{"formula": "Cs₃PS₃", "sg": "R3m", "case": "+1.5% [11̄00] uniaxial strain, lateral dimensions fixed", "xc": "DD-RSH-CAM", "calculated E_g^dir [eV]": 4.450}